Task: estimate the LAK on r2SCAN geometries result for an O atom (bonded to 1 In, 1 Ga and 2 Zn; 3.92 Å from the defect) at interstitial H (charge +1; as a hydroxyl; nearest metals Ga at 2.5 Å, Zn at 2.7 Å, Zn at 2.7 Å, In at 2.8 Å and Zn at 2.8 Å) in non-crystalline InGaZnO<sub>4</sub> formed by cooling at 3 kelvin per picosecond (remark: such values missed their lab check; a learned potential made the glass).
Answer: quadrupole coupling C_Q of ¹⁷O 2.77 MHz